Calculated properties

Calculations on a neutral Y vacancy (next to 6 S) in Y3SeS2 (space group P-3m1) (24-atom cell) with DFT-HSE06 yield a density of electronic states g(E) within roughly 0.4 eV on either side of the Fermi level of 0.351 states/eV per atom.
With DFT-r2SCAN, we obtain for a neutral Nb antisite on the Ta site in NbTaSr2O6 (space group #123) (40-atom cell, from the pure elements) an E_form of 0.18 eV.